Simulation summary

| Formula | Symmetry | System | Functional | Remark | Result |
|---|---|---|---|---|---|
| Sr3Al2N4 | Pnna | (101) surface, ending in Sr over Sr and N, from the bulk band edges | DFT-r2SCAN | - | ionization potential (IP) 2.19 eV |
| K2SeBr6 | #128 | H interstitial (H(i)), growth conditions most conducive to defect formation | r²SCAN+rVV10 with HSE06 band edges | - | defect formation enthalpy with the Fermi energy at midgap 0.96 eV |
| AlSiP3 | Pnma | (100) surface, ending in 3 P over Al2Si2, from the bulk band edges | DFT-HSE06 | - | ionization potential (IP) 5.78 eV |
| ordered MgSn0.5Si0.5P2 | #82 | Sb at the Sn position (Sb(Sn)) | DFT-HSE06 | - | (+/0) defect level above the top of the valence band 1.82 eV; (+/0) defect level below the bottom of the conduction band 0.53 eV; (0/−) defect level above the top of the valence band 2.14 eV; (0/−) defect level below the bottom of the conduction band 0.20 eV |
| Ru19Tb5P12 | #189 | neutral vacant Ru site (Vac(Ru)), lattice site 1a (0 0 0), μ_Ru at the Ru-rich limit | DFT-r2SCAN | - | formation energy without structural relaxation 0.37 eV; change in total magnetic moment excluding 4f moments 0.0 Bohr magnetons |
| (010)-oriented Ta3LaSr2O11 surface | #71 | terminated by half a layer of O over half a layer of O and Sr2LaTa3O3, from the bulk band edges | DFT-r2SCAN | - | ionization potential (IP) 7.39 eV |
| BaHfN2 | P4/nmm | (001) surface, ending in Ba over N, from the bulk band edges | DFT-HSE06 | - | ionization potential (IP) 2.41 eV |
| GaTeCl | Pnnm | Ga vacancy | r²SCAN+rVV10 with HSE06 band edges | further charges may be stable | number of unpaired spins in charge state +1 0.00; number of unpaired spins in charge state 0 1; number of unpaired spins in charge state -1 0.00; number of unpaired spins in charge state -2 1; number of unpaired spins in charge state -3 0.00 |
| Al2Sr5Sb6 | #62 | Ge at the Sb position (Ge(Sb)), on the 8d position, fractional coordinates 0.17, 0.56, 0.17 | r²SCAN+rVV10 with HSE06 band edges | further charges may be stable | number of unpaired spins in charge state 0 1; number of unpaired spins in charge state -1 0.00 |
| ScSr3P3 | #14 | Tb at the Sr position (Tb(Sr)), Wyckoff position 4e (0.31, 0.74, 0.79), at the chemical potential limit most favorable to the defect | r²SCAN+rVV10 with HSE06 band edges | further charges may be stable | defect formation energy at the valence band maximum (q = +1) -0.76 eV; defect formation energy at the valence band maximum (q = -1) 3.89 eV |
| Ge3Si | P-4m2 | (100) surface, ending in GeSi over 2 Ge | DFT-r2SCAN | - | work function 4.99 eV |
| ordered Hg0.5Cd0.5S | #31 | interstitial Cd (Cd(i)) | DFT-HSE06 | further charges may be stable | (2+/+) defect level above the top of the valence band 1.21 eV; (2+/+) defect level below the bottom of the conduction band 0.03 eV; (+/0) defect level above the top of the valence band 1.24 eV; (+/0) defect level below the bottom of the conduction band 0.00 eV |
| Sc5SiTe4 | I4/m | (001) surface, ending in Sc5SiTe4 over Sc5SiTe4 | DFT-r2SCAN | - | outward displacement of the outermost Te atoms relative to the slab centre 0.24 Å; outward displacement of the outermost Si atoms relative to the slab centre -0.08 Å |
| SnO | #129 | As(i) diffusion, tetragonal, -1 charge state | DFT-r2SCAN | - | E_m in the (0 0 1) plane 0.92 eV; three-dimensional diffusion barrier (upper limit) 1.69 eV |
| (110)-oriented fluorite-type Ga2Pt surface | - | terminated by Ga2Pt over Ga2Pt | DFT-r2SCAN | - | work function 4.65 eV |
| PdNa2P2O7 | #15 | vacant Pd site (Vac(Pd)) | r²SCAN with HSE06 band edges | further charges may be stable | (−/2−) defect level above the top of the valence band 2.23 eV; (−/2−) defect level below the bottom of the conduction band 1.47 eV |